Calculations on V4O3F9 (space group P1, #1) with r²SCAN+U shifted to the HSE06 gap yield a n_∞ of 1.90, a clamped-ion dielectric permittivity ε(∞) of 3.63, an index of refraction n for 589 nm light of 2.04, a long-wavelength Δn of 0.499, a Δn(589 nm) of 0.676 and a ν_d of 6.5.
With r²SCAN shifted to the HSE06 gap, we obtain for Na2BeO2 (space group P21/c) a n_∞ of 1.57, a clamped-ion dielectric permittivity ε(∞) of 2.45, an index of refraction n for 589 nm light of 1.59, a long-wavelength Δn of 0.002, a Δn(589 nm) of 0.002 and a ν_d of 37.
With r²SCAN shifted to the HSE06 gap, we obtain for Sc3O3(AsO4) (space group R3m, #160) a n_∞ of 1.81, a clamped-ion dielectric permittivity ε(∞) of 3.28, an index of refraction n for 589 nm light of 1.84, a long-wavelength Δn of 0.007, a Δn(589 nm) of 0.007 and a ν_d of 45.
With r²SCAN+U shifted to the HSE06 gap, we obtain for Ce2Br5 (space group P21/m, #11) a n_∞ of 2.34, a clamped-ion dielectric permittivity ε(∞) of 5.47, an index of refraction n for 589 nm light of 2.11, a long-wavelength Δn of 0.513, a Δn(589 nm) of 0.370 and a threshold energy for direct absorption of 1 per micrometer of 1.23 eV.
With r²SCAN shifted to the HSE06 gap, we obtain for Li10PbSi2O10 (space group C2/m, #12) a n_∞ of 1.76, a clamped-ion dielectric permittivity ε(∞) of 3.11, an index of refraction n for 589 nm light of 1.80, a long-wavelength Δn of 0.060, a Δn(589 nm) of 0.074 and a ν_d of 30.
Calculations on Cs4SrF6 (space group R-3c, #167) with r²SCAN shifted to the HSE06 gap yield a n_∞ of 1.50, a clamped-ion dielectric permittivity ε(∞) of 2.25, an index of refraction n for 589 nm light of 1.51, a long-wavelength Δn of 0.003, a Δn(589 nm) of 0.003 and a ν_d of 79.
With r²SCAN shifted to the HSE06 gap, we obtain for AgSnTeO6 (space group C2/c, #15) a n_∞ of 2.34, a clamped-ion dielectric permittivity ε(∞) of 5.46, an index of refraction n for 589 nm light of 3.41, a long-wavelength Δn of 0.498, a Δn(589 nm) of 2.378 and a threshold energy for direct absorption of 1 per micrometer of 1.98 eV.
Calculations on PbPdTeO6 (space group P-31c) with r²SCAN shifted to the HSE06 gap yield a n_∞ of 2.39, a clamped-ion dielectric permittivity ε(∞) of 5.72, an index of refraction n for 589 nm light of 2.62, a long-wavelength Δn of 0.128, a Δn(589 nm) of 0.137 and a threshold energy for direct absorption of 1 per micrometer of 2.66 eV.
Calculations on CuMg2F6 (space group Cmce, #64) with r²SCAN shifted to the HSE06 gap yield a n_∞ of 1.44, a clamped-ion dielectric permittivity ε(∞) of 2.06, an index of refraction n for 589 nm light of 1.44, a long-wavelength Δn of 0.026, a Δn(589 nm) of 0.028 and a ν_d of 99.
Calculations on C11H15N5O3S (space group P21, #4) with r²SCAN+rVV10 shifted to the HSE06 gap yield a n_∞ of 1.78, a clamped-ion dielectric permittivity ε(∞) of 3.15, an index of refraction n for 589 nm light of 1.82, a long-wavelength Δn of 0.332, a Δn(589 nm) of 0.392 and a ν_d of 21.
With r²SCAN shifted to the HSE06 gap + spin-orbit coupling, we obtain for RbYbI3 (space group Pnma, #62) a n_∞ of 1.87, a clamped-ion dielectric permittivity ε(∞) of 3.51, an index of refraction n for 589 nm light of 1.94, a long-wavelength Δn of 0.052, a Δn(589 nm) of 0.107 and a threshold energy for direct absorption of 1 per micrometer of 2.61 eV.
With r²SCAN shifted to the HSE06 gap, we obtain for Na4LaSc3Se8 (space group R-3m) a n_∞ of 2.45, a clamped-ion dielectric permittivity ε(∞) of 6.01, an index of refraction n for 589 nm light of 2.67, a long-wavelength Δn of 0.183, a Δn(589 nm) of 0.276 and a threshold energy for direct absorption of 1 per micrometer of 3.03 eV.
Calculations on LaAsOSe2 (space group P4/nmm, #129) with r²SCAN+rVV10 shifted to the HSE06 gap yield a n_∞ of 6.59, a clamped-ion dielectric permittivity ε(∞) of 43.5, a long-wavelength Δn of 4.644, a Δn(589 nm) of 1.914, a threshold energy for direct absorption of 1 per micrometer of 0.52 eV and a computed absorption onset energy minus bandgap of 0.01 eV.
Calculations on Li6HfZr2N6 (space group P-31m) with r²SCAN shifted to the HSE06 gap yield a n_∞ of 2.52, a clamped-ion dielectric permittivity ε(∞) of 6.34, an index of refraction n for 589 nm light of 2.67, a long-wavelength Δn of 0.271, a Δn(589 nm) of 0.336 and a ν_d of 13.
With r²SCAN+rVV10 shifted to the HSE06 gap, we obtain for C10H4O4Pb (space group P-1) a n_∞ of 1.92, a clamped-ion dielectric permittivity ε(∞) of 3.68, an index of refraction n for 589 nm light of 1.99, a long-wavelength Δn of 0.482, a Δn(589 nm) of 0.550 and a ν_d of 17.
Calculations on Fr2Zn3F8 (space group C2/m, #12) with r²SCAN shifted to the HSE06 gap yield a n_∞ of 1.51, a clamped-ion dielectric permittivity ε(∞) of 2.27, an index of refraction n for 589 nm light of 1.52, a long-wavelength Δn of 0.017, a Δn(589 nm) of 0.017 and a ν_d of 81.